| Formula | Space group | Case | Theory | VBM depth below vacuum [eV] |
|---|---|---|---|---|
| magnesium gallium sulfide MgGa₂S₄ | C2/c, No. 15 | (010) face, outermost layer MgGa₂S₄, subsurface 2 S, from the bulk band edges | hybrid DFT (HSE06) | 6.6 |
| CdAg₂SiO₄ (110) surface | I4̄, No. 82 | outermost layer half a plane of AgCd, subsurface O, from the bulk band edges | hybrid DFT (HSE06) | 5.5 |